At the WC level, CsFe2SbP in Cmcm (remark: doubtful: it includes the strain energy of another functional's geometry) shows an energy of mixing from CsFe2P2 and CsFe2Sb2 in the I4/mmm structure of 81.20 meV/atom.